r2SCAN+rVV10 predicts that the band of the bend of OH bonded to Si (mixed with the Si-O stretch of OH bonded to Si; motion of the slab's own bonds; one mode per cell) at the reacting site after the step O-H* + SiH2I2 → O-SiH2I* + HI on amorphous SiO2 surface carrying 4.1 × 10¹⁴ OH/cm² (in-plane cell area of 1.5 nm²) (remark: not checked against measurements; one small patch, and a learned potential made the glass; the product may have lower forms) has an infrared intensity I_⊥ (per cell, field perpendicular to the surface plane) of 0.1 km/mol.